Computed values

Formula & Space group & Case & Functional & Remark & Result \\
\hline
La2Pd4InGa & P-3m1 & (10-12) surface, ending in Pd over LaPd & r2SCAN meta-GGA & - & work function 3.5 eV \\
orthorhombic Ga3 Hf2(010) surface & Fdd2 & outermost layer Ga, subsurface Hf & r2SCAN meta-GGA & - & work function 4.5 eV \\
delafossite copper scandium oxide & R$\bar{3}$m & copper self-interstitial ($\mathrm{Cu_{i}}$) & r²SCAN with HSE06 band edges & - & zero phonon line (hole capture at charge 0) 2.62 eV; relaxation energy (hole capture at charge 0) 0.44 eV; emission peak if radiative (hole capture at charge 0) 2.18 eV; emission width at 300 K (hole capture at charge 0) 0.40 eV \\
tetragonal Ag1 Ba2 O6 Te1(101) surface & I4/m & outermost layer O, subsurface Ba, O and O, from the bulk band edges & HSE06 hybrid DFT & - & electron affinity 4.9 eV \\
LaTi$_{0.75}$Pd$_{0.25}$O$_{3}$ & Pnma & random mixed crystal & r²SCAN+U & The cell didn't keep the structure that is given, since its atoms moved up to 1.2 Å from their sites, so its values are those of a distorted form & mean lengths of the given structures bonds (Ti–O) 2.02 Å; mean lengths of the given structures bonds (Pd–O) 2.48 Å \\
monoclinic Ga6 O14 Sr5 & P2$_{1}$/c & lanthanum substitutional on strontium ($\mathrm{La_{Sr}}$), site 4e at 0.41 0.75 0.0, in the growth that favours it most & r²SCAN with HSE06 band edges & - & formation energy with Fermi level in mid gap -0.86 eV \\
ZnBe2S3 & Fdd2 & Pm on Zn's site, in the growth that favours it most & r²SCAN with HSE06 band edges & further charges may be stable & formation energy with Fermi level at valence band top (charge +1) 0.40 eV; formation energy with Fermi level at valence band top (charge 0) 3.60 eV; formation energy with Fermi level at valence band top (charge -1) 7.90 eV; formation energy with Fermi level at valence band top (charge -2) 12.37 eV \\
Ca3In2P4 & Pnnm & (100) surface, ending in half a plane of Ca over In & r2SCAN meta-GGA & - & outer atoms move out from slab middle (Ca) -0.28 Å \\
tetragonal ordered CdGe$_{0.5}$Si$_{0.5}$P$_{2}$(001) surface & I$\bar{4}$ & outermost layer a half layer of P, subsurface CdSi, from the bulk band edges & r2SCAN meta-GGA & - & electron affinity 4.1 eV \\
cubic diamond (carbon) & - & substitutional iodine dopant ($\mathrm{I_{C}}$) & r²SCAN with HSE06 band edges & - & transition level above valence band (0/-1) 4.60 eV; transition level below conduction band (0/-1) 0.70 eV \\
Ba2RhCu & P63/mmc & - & r²SCAN+rVV10 & - & layer thickness between outermost nuclei 3.96 Å; layer strain when freed 0.7 %; layer spacing in the crystal 8.33 Å; shortest contact between layers 4.97 Å \\
tetragonal ordered CuGa$_{0.5}$Al$_{0.5}$Te$_{2}$(110) surface & I$\bar{4}$ & outermost layer CuAlTe$_{2}$, subsurface CuGaTe$_{2}$ and, on the other side, outermost layer CuGaTe$_{2}$, subsurface CuAlTe$_{2}$ & r²SCAN+rVV10 & - & mean surface energy 0.51 J/m²; mean tensile surface stress averaged over directions 0.5 N/m \\
triclinic Ge7 Si25(001) surface & P1 & outermost layer Ge$_{3}$Si, subsurface GeSi$_{3}$, from the bulk band edges & HSE06 hybrid DFT & - & ionization potential 5.1 eV \\
La2TiVN5 & Cmc21 & (010) surface, ending in half a plane of N over N & r2SCAN meta-GGA & - & calculated gap at face 1.04 eV \\
β-ZnP2 & P21/c & Se on P's site, site 4e at 0.38 0.57 0.72 & r²SCAN with HSE06 band edges & - & zero phonon line (electron capture at charge +1) 0.80 eV; relaxation energy (electron capture at charge +1) 0.23 eV; mean phonon energy (electron capture at charge +1) 29 meV; lower bound on the Huang Rhys factor (electron capture at charge +1) 8.0; classical barrier to nonradiative capture (electron capture at charge +1) 0.35 eV; emission peak if radiative (electron capture at charge +1) 0.57 eV \\
alpha-silicon nitride & - & niobium substitutional on silicon ($\mathrm{Nb_{Si}}$), site 6c at 0.08 0.51 0 & HSE06 hybrid DFT & - & transition level above valence band (+1/0) 2.76 eV; transition level below conduction band (+1/0) 3.37 eV; transition level above valence band (0/-1) 3.90 eV; transition level below conduction band (0/-1) 2.23 eV; transition level above valence band (-1/-3) 5.51 eV; transition level below conduction band (-1/-3) 0.63 eV \\
NaLa2OsO6 & P21/c & (001) surface, ending in half a plane of La over O, from the bulk band edges & r2SCAN meta-GGA & - & ionization potential 2.8 eV \\
rhombohedral iridium trioxide & R$\bar{3}$c & - & r2SCAN meta-GGA & - & formation energy -0.6 eV per atom \\
orthorhombic C$_{7}$H$_{8}$BNO$_{2}$(011) surface & P2$_{1}$2$_{1}$2$_{1}$ & outermost layer H (out of CH$_{2}$), subsurface 2 H (out of CH$_{3}$O), CH, CH, CHO (out of CH$_{3}$O), 2 H, HO, C, C, CH (out of CH$_{2}$) and CHB, from the bulk band edges & r²SCAN+rVV10 & - & electron affinity 2.3 eV \\
tetragonal strontium magnesium tungstate & I4/m & tungsten antisite on the magnesium site ($\mathrm{W_{Mg}}$) & r²SCAN with HSE06 band edges & - & unpaired electrons (charge +4) 0.00; unpaired electrons (charge +1) 3; unpaired electrons (charge 0) 0.00 \\
Ru$_{0.5}$Fe$_{0.5}$Si & Pm$\bar{3}$m & random mixed crystal & r2SCAN meta-GGA & - & volume 11 Å³ per atom \\
tetragonal B2 Mn5 Si1 & I4/mcm & dilute oxygen substitutional on boron ($\mathrm{O_{B}}$) & r2SCAN meta-GGA & with a chemical potential of -0.94 eV for the replaced atom & heat of solution from its element -0.41 eV \\
rhombohedral ordered In$_{0.5}$Al$_{0.5}$Sb(11$\bar{2}$0) surface & R3m & outermost layer InAlSb$_{2}$, subsurface InAlSb$_{2}$ & r²SCAN+rVV10 & - & surface energy 0.6 J/m² \\
orthorhombic tin sesquiselenide(100) surface & Pnma & outermost layer Sn (out of SnSe), subsurface Se (out of SnSe), Se, Sn (out of SnSe), Se (out of SnSe) and SnSe & r²SCAN+rVV10 & - & surface energy 0.3 J/m² \\
Cs2PdSb2 & Cmcm & (110) surface, ending in Cs over Sb and Cs & r²SCAN+rVV10 & - & surface energy 0.3 J/m² \\
sinoite (disilicon dinitride oxide) & - & hydrogen substitutional on oxygen ($\mathrm{H_{O}}$) & r²SCAN with HSE06 band edges & further charges may be stable & zero phonon line (hole capture at charge -1) 3.61 eV; relaxation energy (hole capture at charge -1) 1.82 eV; emission peak if radiative (hole capture at charge -1) 1.79 eV; emission width at 300 K (hole capture at charge -1) 0.85 eV \\
orthorhombic Ca1 Si1 Sr1 & Pnma & vacancy on the calcium sublattice ($\mathrm{V_{Ca}}$), in the growth that favours it most & r²SCAN with HSE06 band edges & further charges may be stable & formation energy with Fermi level at valence band top (charge +3) 1.51 eV; formation energy with Fermi level at valence band top (charge +2) 1.80 eV; formation energy with Fermi level at valence band top (charge +1) 2.27 eV; formation energy with Fermi level at valence band top (charge -2) 2.68 eV \\
orthorhombic Al1 Ge1 Sr1 Zn2(011) surface & Imm2 & outermost layer Zn, subsurface Zn and Ge and, on the other side, outermost layer Sr, subsurface Al & r2SCAN meta-GGA & - & mean surface energy 0.97 J/m²; mean tensile surface stress averaged over directions 0.6 N/m \\
GeSi2As3 & C2/m & Ge vacancy & r²SCAN+rVV10 with HSE06 band edges & further charges may be stable & zero phonon line (hole capture at charge -1) 0.81 eV; relaxation energy (hole capture at charge -1) 0.23 eV; mean phonon energy (hole capture at charge -1) 22 meV; lower bound on the Huang Rhys factor (hole capture at charge -1) 10.5; classical barrier to nonradiative capture (hole capture at charge -1) 0.36 eV; emission peak if radiative (hole capture at charge -1) 0.58 eV \\
Cu2InGaTe2Se2 & C2 & interstitial H, in the growth that favours it most & r²SCAN+rVV10 with HSE06 band edges & - & formation energy with Fermi level at valence band top (charge +1) 1.26 eV; formation energy with Fermi level at valence band top (charge -1) 2.47 eV \\
PbAl(OH)2F3 & P-1 & - & r²SCAN+rVV10 & - & layer ionisation energy 7.83 eV; layer electron affinity 2.58 eV; layer thickness between outermost nuclei 4.18 Å; layer spacing in the crystal 4.79 Å; shortest contact between layers 1.67 Å \\
Mg2P2Se6 & R-3 & I on Se's site & r²SCAN+rVV10 with HSE06 band edges & - & transition level above valence band (+1/0) 1.55 eV; transition level below conduction band (+1/0) 1.45 eV; transition level above valence band (0/-1) 1.98 eV; transition level below conduction band (0/-1) 1.02 eV \\